First-principles data

DFT (r2SCAN) gives an O vacancy with added H near the Al<sub>2</sub>O<sub>3</sub>/GaN(0001) interface (N-face (000-1) GaN/a-Al<sub>2</sub>O<sub>3</sub> interface 2, 1.1 Å into the Al<sub>2</sub>O<sub>3</sub>) (remark: one site in one model; the defect moves or rebonds away from this site; a lower structure may be missing; the passivant doesn't stay bonded at the defect; includes a wider rearrangement of the stack; its depth differs with its charge; not checked against measurements) an E<sub>bind</sub>(H) referenced to H interstitial 5.1 Å deep in a-Al<sub>2</sub>O<sub>3</sub>, E<sub>F</sub> = E<sub>C</sub> of GaN, positive for binding of -0.02 eV.